DFT results

Calculations on MoTaS4 in Pmmn, No. 59 with r2SCAN+D3(BJ) yield a formation energy of -1.17 eV per atom.
Calculations on Ti4ZrTe10 in P-3m1 with optB88-vdW yield a D(E) averaged from about 0.4 eV below to about 0.4 eV above E_F of 0.518 states/eV per atom.
Calculations on AgFe2SbTe4 in Ama2, No. 40 with DFT-HSE06 (remark: not the ground state) yield a net magnetization of 1.00 μB per atom.
Calculations on LaScRh2Te2 in P-4m2, No. 115 with DFT-PBEsol yield a directionally averaged hole effective mass (harmonic mean) of 0.198 m₀.